HSE06 hybrid DFT run on ordered Al0.5Ga0.5N, two-dimensional (2D) nanosheet (remark: doubtful: it includes the strain energy of another functional's geometry) finished: energy of mixing from AlN and GaN as such sheets = 2.887 meV/atom